{"formula": "SrZnBiH (strontium zinc bismuth hydride)", "sg": "P3m1, #156", "xc": "r2SCAN shifted to the HSE06 gap with spin–orbit coupling", "calculated onset energy in excess of the band gap E_g [eV]": 0.00, "threshold energy for direct absorption of 10 per micrometer [eV]": 1.65, "linear absorption coefficient (direct transitions, 589 nm) [per μm]": 13, "ideal solar cell efficiency for a 0.5 μm thick absorber with direct absorption only [%]": 16.6}